First-principles data

Ti₃Ge (Cmcm, orthorhombic); r²SCAN, from the Fermi surface; mean plasma energy ħω_p 1.79 eV